First-principles data

Compound & Symmetry & System & Functional & Remark & Result \\
\hline
the reaction CH2CHCHC* → CHCHCHC* + H* on Al/Cu-terminated θ-CuAl2(101) & - & - & RPBE//rev-vdW-DF2 & not checked against measurements; the surface itself rearranges & ΔE$_{rxn}$ (species adsorbed separately) 0.37 eV \\
Si$_3$H$_8$ adsorbed on Si-terminated CoSi$_2$(111) precovered with 4.0 cyclopentadienyl (Cp) per nm² & - & slab cell with a surface area of 1.49 nm² & optB88-vdW//rev-vdW-DF2 & the same calculation in rev-vdW-DF2 missed its lab check on clean surfaces; the layer has a lower arrangement that the search missed; the clean surface's cell may differ in width & change in adsorption energy relative to the clean surface (positive = weaker binding) -0.11 eV \\
the aqueous oxidation of the Si-H bond of SiF3-H by ClO⁻ & - & 3 further explicit waters, etchant at 1 mol/L, multistep oxidation & PBE0-D3(BJ)/SMD//B3LYP-D4 & this method missed its lab check; only the oxidant's O transfer was searched, and its Cl transfer may be much faster & activation free energy at 25 °C (largest rise from the reactants or any earlier minimum, on or off the pathway) 51.2 kJ mol⁻¹; lg(k/s⁻¹) per bond from Eyring theory at 25 °C and c(etchant) = 1 mol/L 3.8 \\
hydroxylated monoclinic HfO2(001), with 7.6 bridging OH per nm² & - & reaction O-H* + (O)2SiCl2* → (O)3SiCl* + HCl (later ligand exchange; following O-H* + SiCl4 → O-SiCl3* + HCl and then O-H* + O-SiCl3* → (O)2SiCl2* + HCl; the grafted Si is bonded to three O of the surface), 1.06 nm² cell & r2SCAN+rVV10 & - & μ$_{after}$ − μ$_{before}$ for the surface in this step (per cell, outward component, without any gaseous product) 0.15 e Å \\
acid hydrolysis of the Ti–O bond in the TiO$_2$ cluster model TiF$_3$-OTi(OH)$_3$ by aqueous H$_3$O⁺ & - & extra explicit H2O: 3, etchant: 1 mol/L, reaction type: hydrolysis & LC-ωPBE-D3(BJ)/SMD//B3LYP-D4 & this method missed its lab check; the metal has fewer neighbors than in many solids, so may react far more easily than its film; the metal may hold too few waters; ωB97M-V's barriers on metals are below measured ones; forms with a further bridge, which can be much lower, were left out & largest free energy barrier at 25 °C measured from the reactants or any preceding minimum 43.4 kJ mol⁻¹; lg(k/s⁻¹) per bond from Eyring theory at 25 °C and c(etchant) = 1 mol/L 5.2 \\
aluminum vacancy near the Al$_2$O$_3$/Al$_{0.25}$Ga$_{0.75}$N(0001) interface & - & depth 0.8 Å in Al$_{0.25}$Ga$_{0.75}$N, interface 1 = Ga-polar (0001) Al$_{0.25}$Ga$_{0.75}$N meeting Al$_2$O$_3$, 3 N + 1 O nearest neighbours & DFT-r2SCAN & one site in one model; a broken-symmetry spin state; the same calculation in HSE06 missed its lab check & effective U for charge state -1 0.78 eV \\
bare rutile TiO2(110) & - & top Ti atom (originally bonded to 5 O) carrying 1 dmae (the surface has 1 H on its O atoms; dmae = 2-dimethylaminoethoxide), 1.15 nm² cell & r2SCAN+rVV10 & sensitive to the slab's thickness & Ti Bader charge 2.36 e; total Bader charge on the ligands -0.40 e; outward displacement Δz of the titanium atom 0.42 Å; shortest Ti–surface bond length 1.96 Å; CN of Ti to the surface (remaining bonds, excluding ligands) 5 \\
a 6-atom Mg cluster on α-cristobalite SiO2(101) with 2.4 OSiMe3 and 2.4 OH per nm² & - & lowest form found, unreacted with the surface & DFT-PBEsol & the same calculation in r2SCAN+rVV10 missed its lab check; an atom lies within the surface; may include a change of the surface itself; includes the cost of raising sunken adatoms to the surface; rests on an intact structure that is metastable against reacting with the surface & energy gain per atom on clustering of isolated adatoms (positive if clustering is favorable) 0.46 eV; energy required to detach a single atom from the cluster onto the bare surface as an isolated adatom 0.74 eV \\
cubic CaO & Fm$\bar{3}$m, No. 225 & shear plane (110), shear direction [1$\bar{1}$0], remaining stresses zero & RPBE & past the first instability in r2SCAN & true shear stress at a shear strain of 14% 6.85 GPa; true shear stress at a shear strain of 17.5% 7.71 GPa; true shear stress at a shear strain of 21% 8.21 GPa; true shear stress at a shear strain of 24.5% 8.39 GPa; true shear stress at a shear strain of 28% 8.31 GPa; true shear stress at a shear strain of 31.5% 8.01 GPa \\
near-interfacial V_O in an amorphous La$_2$O$_3$/SiO$_2$ bilayer, both layers amorphous & - & 3.1 Å from interface 1 in a-La$_2$O$_3$, coordinated by 4 La & DFT-r2SCAN & one site in one model; a lower structure may be missing; the same calculation in HSE06 missed its lab check & effective U for charge state +1 0.30 eV \\
an N dangling bond (backed by two Si) with S in place of the N near the interface of Si3N4 on the polar faces of GaN & - & 2.7 Å into the amorphous Si3N4 from interface 1, the Ga face, (0001), of GaN against Si3N4 & HISS & one site in one model; a metastable level in HSE06; the glass itself may hold the carrier; the same calculation in HSE06 missed its lab check & (+1/0) charge transition level above the VBM of GaN 0.89 eV \\
I stripping from SiI$_3$OC(CH$_3$)(CHC(CH$_3$)(O))* to SiI$_2$OC(CH$_3$)(CHC(CH$_3$)(O))* + I* on NiSi(010) with Ni/Si termination (axes b < a < c) & - & - & harmonic transition-state theory on rev-vdW-DF2 & this method missed its lab check on barriers; the barrier may be too low, as DFT didn't follow the whole path; it probably has a faster way to split & 300 °C reverse rate constant per site at unit coverages, log10(k/s⁻¹) -3.4; log10 γ at 300 °C, γ = reaction probability per gas-surface collision 0.0 \\